Computed values

Fe₂Ir in Cmcm, no. 63, 193Ir Mössbauer spectrum by r²SCAN -> isomer shift against Ir metal (Ir) 0.26 mm/s
Y₅IrAu₄ in P4/mmm, no. 123, 193Ir Mössbauer spectrum by r²SCAN -> isomer shift against Ir metal (Ir) 1.51 mm/s
Y₂MnIr₃ in R-3m, no. 166, 193Ir Mössbauer spectrum by r²SCAN -> isomer shift against Ir metal (Ir) 1.13 mm/s
PrIrP in I41md, 193Ir Mössbauer spectrum by r²SCAN -> isomer shift against Ir metal (Ir) 0.56 mm/s
VRh₂Ir in Cmcm, no. 63, 193Ir Mössbauer spectrum by r²SCAN -> isomer shift against Ir metal (Ir) 1.14 mm/s
SrCaIr₂Si₂ in P4mm, no. 99, 193Ir Mössbauer spectrum by r²SCAN -> isomer shift against Ir metal (Ir) -0.05 mm/s
Y₂Ni₄IrAs₃ in P-4m2, no. 115, 193Ir Mössbauer spectrum by r²SCAN -> isomer shift against Ir metal (Ir) 0.34 mm/s
rubidium hexafluoroiridate(V) in R-3m, no. 166, 193Ir Mössbauer spectrum by r²SCAN -> isomer shift against Ir metal (Ir) -0.38 mm/s